First-principles data

ordered Zn<sub>0.8</sub>Cd<sub>0.2</sub>S<sub>0.4</sub>Te<sub>0.6</sub> [No. 8] by r²SCAN -> effective mass of electrons 0.13 m0
Sr4CdPbP2As2 [Pm] by PBEsol -> effective mass of electrons 0.79 m0
CsRbTlInO<sub>4</sub> [No. 10] by LDA -> effective mass of electrons 0.27 m0
BaSrBiTaO6 [R3] by PBEsol -> effective mass of electrons 0.61 m0
KCuH<sub>2</sub> [No. 122] by mBJ -> effective mass of electrons 0.51 m0
Al<sub>2</sub>B<sub>4</sub>As<sub>3</sub>PSb<sub>2</sub> [No. 8] by PBEsol (remark: doubtful) -> effective mass of electrons 0.32 m0
Au<sub>2</sub>ZnSiSe<sub>2</sub>Te<sub>2</sub> [No. 5] by AM05 (remark: doubtful) -> effective mass of electrons 0.39 m0
Cd<sub>4</sub>Se<sub>3</sub>O [No. 215] by LAK -> effective mass of electrons 0.07 m0
TiSnPtSe<sub>6</sub> [No. 149] by SCAN+rVV10 (remark: doubtful) -> effective mass of electrons 0.99 m0
SrZn2P2 [P-3m1], at 12 GPa by LDA (remark: doubtful) -> effective mass of electrons 0.33 m0
BaPtH₄ [Immm] by OFR2 -> effective mass of electrons 0.33 m0
Cd6S2Te3Se [Cm] by r²SCAN -> effective mass of electrons 0.10 m0